Computed values

Si(111) covered by 1 ML H (one per top Si atom), etch step (*Si)SiCl3 + Cl(g) → *Si• + SiCl4(g) (Cl• breaking the last Si-Si back bond; once the site has reacted with 2 HCl), in-plane supercell area: 1.15 nm2 | HSE06-D3(BJ)//r²SCAN+rVV10 (remark: this method missed its lab check on barriers; a barrierless path may exist; its electronic state is in doubt; semilocal DFT tends to lower or remove radicals' barriers; the path was followed in a higher electronic state) | activation energy from the adsorbed state: 0.50 eV | reverse activation energy from the adsorbed products: 3.26 eV
α-cristobalite SiO<sub>2</sub>(101) with a surface OCH<sub>3</sub> density of 4.9 nm⁻², reaction SiMe3(NMe2) → SiMe3* + NMe2* (opening one of the surface's Si-O bonds; SiMe3(NMe2) = (dimethylamino)trimethylsilane), 1.63 nm² periodic slab model | optB88-vdW//r²SCAN+rVV10 (remark: r2SCAN+rVV10 missed its lab check on barriers; a lower path may exist; a lower, reacted state exists) | activation barrier from the adsorbed state: 3.19 eV